hybrid DFT (HSE06) gives Hf_Al in wurtzite AlN (space group P6₃mc) (charge 0, spin 1/2, about Cs symmetry, nucleus: Al with 4 N at 1.87 to 1.89 Å, 3.26 Å from the atom with the most spin) (remark: the isotropic part lacks core polarization) a smallest-magnitude principal value of the ²⁷Al hyperfine tensor of 33.4 MHz, an intermediate-magnitude principal value of the ²⁷Al hyperfine tensor of 33.4 MHz and a largest-magnitude principal value of the ²⁷Al hyperfine tensor of 38.4 MHz.